VCrInC (P-3m1) by r2SCAN → electron occupation of the 5p subshell per indium atom 2.3, occupied In 5p band center relative to the Fermi level -3.52 eV, electron occupation of the 2p subshell per carbon atom 3.3, occupied C 2p band center relative to the Fermi level -4.53 eV
Cs2Ag2BaCl6 (C2/m) by HSE06 → calculated band-gap energy 4.4 eV
C16H8Br6IS12 (P-1) by r2SCAN+rVV10 → interband contribution to ε2 at 3 eV 1.8, interband contribution to ε2 at 5 eV 2.6
YPt9Al2 (P4/mmm) by r2SCAN → average QTAIM atomic volume of Y 12.0 Å3, average QTAIM atomic volume of Pt 18.2 Å3, average QTAIM atomic volume of Al 5.3 Å3
Ca2Yb(BO3)2 (C2/m) by r2SCAN → average QTAIM atomic volume of Ca 12.2 Å3, average QTAIM atomic volume of Yb 13.6 Å3, average QTAIM atomic volume of B 1.6 Å3, average QTAIM atomic volume of O 14.4 Å3
gadolinium nickelate (R-3c) by r2SCAN+U → intensity reflection coefficient at 450 nm 11 %, intensity reflection coefficient at 550 nm 18 %, intensity reflection coefficient at 633 nm 23 %, intensity reflection coefficient at 650 nm 23 %
Y3RuZn8 (R3m), 99Ru Mössbauer parameters by r2SCAN → ruthenium isomer shift referenced to metallic ruthenium -0.68 mm/s, Ru Mössbauer quadrupole coupling constant e²qQ -0.01 mm/s, principal component of the electric field gradient at the ruthenium site -0.101 ×10²¹ V/m², electric field gradient asymmetry η at the ruthenium nucleus 0.00
Hf6ZrIn (Amm2) by r2SCAN → free-carrier plasma frequency 2.80 eV, root-mean-square Fermi velocity 2.96 ×10⁵ m/s, electrical resistivity times electron MFP 20.1 ×10⁻¹⁶ Ω m², smallest principal plasma frequency 2.06 eV, maximum plasma frequency 3.17 eV, product of bulk resistivity and mean free path (ρ0λ) along the optimal axis 15.9 ×10⁻¹⁶ Ω m²
ThHSI (R3m) by r2SCAN+rVV10 → electron occupation of the 6d subshell per thorium atom 2.4, electron occupation of the 5f subshell per thorium atom 0.6, Th 5f-band center vs. VBM (occupied states) -0.94 eV, electron occupation of the 1s subshell per hydrogen atom 1.1, H 1s-band center vs. VBM (occupied states) -2.42 eV, electron occupation of the 3p subshell per sulfur atom 4.6
SrLa2SnO6 (R3) by r2SCAN shifted to the HSE06 gap → direct-transition absorption onset at α = 1 × 10⁴ cm⁻¹ 5.47 eV, calculated offset of the absorption onset above the band gap 0.38 eV, direct-transition absorption onset at α = 10 × 10⁴ cm⁻¹ 5.87 eV, α at 589 nm (direct transitions only) 0.00 per μm, ideal solar cell efficiency η (thickness L = 0.5 μm, direct absorption) 0.0 %
Ba3Fe2TiO9 (P-3m1) by r2SCAN+U → average Bader charge of Ba 1.60 e, average Bader charge of Fe 1.94 e, average Bader charge of Ti 2.31 e, average Bader charge of O -1.22 e
La3YAl4 (P4/mmm) by r2SCAN → 400–700 nm absorption cross section per volume of a sphere in water in the small-particle limit 13 μm²/μm³, 700–1350 nm absorption cross section per volume of a sphere in water in the small-particle limit 3.1 μm²/μm³
CsZnCrSe3 (P21/m) by r2SCAN+rVV10 → closest Zn–Se contact distance 2.38 Å, closest Cr–Se contact distance 2.49 Å, closest Cs–Se contact distance 3.53 Å
MoMnP2 (P63/mmc) by r2SCAN → heat of formation -0.6 eV per atom
Sc4Rh3Pt (R-3m) by r2SCAN → electron occupation of the 3d subshell per scandium atom 1.8, occupied Sc 3d band center relative to the Fermi level -2.89 eV, electron occupation of the 4d subshell per rhodium atom 8.4, occupied Rh 4d band center relative to the Fermi level -2.93 eV, electron occupation of the 5d subshell per platinum atom 9.0, occupied Pt 5d band center relative to the Fermi level -4.24 eV
ZnIn2Ga (R3m) by r2SCAN → interband contribution to ε2 at 0.5 eV 65, interband contribution to ε2 at 0.75 eV 41, interband contribution to ε2 at 1 eV 38, interband contribution to ε2 at 1.25 eV 51, interband contribution to ε2 at 1.5 eV 45, interband contribution to ε2 at 2 eV 27